At the PBEsol level, ordered Sn₀.₁₂₅Ge₀.₈₇₅ (#121) (remark: doubtful: the cell and its end members may not have kept one structure) shows a mixing enthalpy (reference states: Sn and Ge, both in space group I41/amd) of 17.02 meV atom⁻¹.

At the GFN1-xTB (tight binding) level, Sn3Ge5 (I-42m) (remark: doubtful: the cell and its end members may not have kept one structure) shows a mixing enthalpy (reference states: Sn and Ge, both in space group I41/amd) of -228.7 meV atom⁻¹.